Computed values

| formula | system | theory | interatomic Ge-O distance in the activated complex (bond made by the reaction) [angstrom] | interatomic Ge-H distance in the activated complex (bond made by the reaction) [angstrom] | oxygen-hydrogen distance in the transition-state geometry, for the bond that breaks [angstrom] | Ge···Ge separation in the transition state, a bond that is broken [angstrom] | ω_imag at the TS, lower bound on its absolute value [cm^-1] |
|---|---|---|---|---|---|---|---|
| (2×1)-reconstructed Ge(100) with SH/H-capped dimers (one of each per dimer), every SH on the same side of the row | etch step (*Ge)2(*GeH)Ge(SH) + H2O(g) → (*Ge)(*GeH)Ge(OH)(SH) + *GeH (H2O breaking the Ge-Ge back bond), initial geometry of the site Ge: Ge–S 2.26 Å, Ge–Ge 2.45, 2.46 and 2.50 Å, 1.28 nm² in-plane cell | r²SCAN+rVV10 | 1.90 | 1.76 | 1.26 | 3.53 | 826 |